DFT results

PET-MAD-S 1.6 (machine-learned potential) run on monoclinic TaNbPt2 in C2/m finished: lowest optical phonon at the zone centre (negative if imaginary) = 73.19 cm⁻¹
PBEsol run on tetragonal Al5P2Sb3 in I-4m2 finished: lowest optical phonon at the zone centre (negative if imaginary) = 52.44 cm⁻¹
PET-MAD-S 1.6 (machine-learned potential) run on B2 NiAl in Pm-3m, +1% uniaxial strain parallel to [110] finished: lowest optical phonon at the zone centre (negative if imaginary) = 296.2 cm⁻¹
HSE06 run on cubic Rb3TeF in Pm-3m, (001) biaxial strain, ε = +2% finished: lowest optical phonon at the zone centre (negative if imaginary) = 41.92 cm⁻¹
r2SCAN run on Cu2InO4 in I41/a finished: lowest optical phonon at the zone centre (negative if imaginary) = 101.2 cm⁻¹
PBEsol run on tetragonal Cs2Sr2BiAs in P4mm finished: lowest optical phonon at the zone centre (negative if imaginary) = 23.88 cm⁻¹
r2SCAN run on cubic MgTiCu4 in F-43m finished: lowest optical phonon at the zone centre (negative if imaginary) = 101.1 cm⁻¹
PET-OMAD-S (machine-learned potential) run on tetragonal BaGa3In in I4mm, in the unit cell of BaGa3Al finished: lowest optical phonon at the zone centre (negative if imaginary) = 18.16 cm⁻¹